DFT results

Calculations on a 2D form of WMoTe<sub>4</sub> [Pmn2<sub>1</sub>] (2-layer slab) with PBE+D3(BJ) yield a work function φ of 4.4 eV.
Calculations on the HfTiSi<sub>2</sub>(010) surface [Pmc2<sub>1</sub>] (15.4 Å thick film) with DFT (LDA) yield a work function φ of 3.9 eV.
Calculations on the (11-20) surface of WC-type NbN [P-6m2] (10.3 Å film) with r2SCAN+SOC yield a work function φ of 4.1 eV. In experiments on NbN (phase not stated), the work function is 3.92 eV.
Calculations on the CrFeTe<sub>2</sub>(010) surface [Imm2] (5.7 Å thick film) with DFT (LDA) yield a work function φ of 4.8 eV.
Calculations on the NbSn<sub>2</sub>(010) surface [Fddd] (9.8 Å thick film) with DFT (r2SCAN) yield a work function φ of 3.9 eV.
Calculations on a sheet of VS2 [P-3m1] (1 layer) with DFT (LDA) yield a work function φ of 5.7 eV.
With rev-vdW-DF2, we obtain for a two-dimensional crystal of GeBiSbTe₄ [R3m] (2L) (remark: doubtful) a work function φ of 4.4 eV.
Calculations on a (111)-oriented film of nickel disilicide (thickness ~9 Å, Pt replacing the outermost Si atoms) with DFT (PBE) yield a work function φ of 5.1 eV.